Calculated properties

thermal ALD of Ni on Ni(111) from Ni(EtCp)2, then NH3, then H2, doses: 10 Pa for 2 s then 100 Pa for 10 s then 100 Pa for 10 s, with 5 s purges by a mean-field microkinetic model on r²SCAN+rVV10//rev-vdW-DF2 (worse than guessing on published processes) (remark: this model missed its lab check; the model has no sink for the precursor's carbon, so any that stays limits growth; no sign that the precursor is stable) → upper temperature limit of the ALD window (scanned from 50 to 400 °C) 400 °C
C (#227), complex of a substitutional boron impurity and a substitutional boron impurity, charge 0, D3d symmetry, atom: one of the defect's two B, with 3 C and 1 B as neighbours by r2SCAN → single-atom spring constant k_max along the stiffest direction with all other atoms clamped 44.1 eV/Å², middle eigenvalue of the on-site force-constant matrix with all other atoms held fixed 43.0 eV/Å², minimum principal value of the onsite force-constant tensor Φii (all other atoms clamped) 16.9 eV/Å²
AlN(0001) bearing 0.75 F per topmost Al, etch step *AlF + HF(g) → *AlF-F + H (on 1 N) (HF splitting its H-F bond), at a site with one Al that starts bonded to F at 1.67, N at 1.91, N at 1.93 and N at 1.93 Å, 1.00 nm² cell by r²SCAN+rVV10 (remark: the polar slab has an unscreened field; the saddle covers only a later part of the step) → Al-F distance at the transition state (a bond that the reaction forms) 1.81 Å, scissile F–H bond length in the transition structure 1.09 angstrom, lower limit of the transition-state imaginary vibrational frequency 790 cm⁻¹
cubic AsIn (#216), lead substituting for indium, charge state +1 by r2SCAN (remark: the host's gap nearly or wholly closes in this functional) → k_stretch(Pb–As) for the 4 nearest As atoms 5.0 eV/Å²